First-principles data

r²SCAN on HSE06 geometries predicts that a substitutional gallium impurity at the aluminum site adjacent to a substitutional yttrium impurity at the aluminum site in wurtzite aluminum nitride in No. 186 (charge +1, spin 1/2, about C1 symmetry, nucleus: N with 2 Al at 1.91 to 1.95 Å, 1 Ga at 1.97 Å and 1 Y at 2.20 Å, with the most spin) (remark: in a test radical the isotropic part was over 25% off the all-electron value) has a ¹⁴N isotropic hyperfine coupling constant of 41.0 MHz and a ¹⁴N anisotropic hyperfine constant b (A∥ = a + 2b) of 29.5 MHz.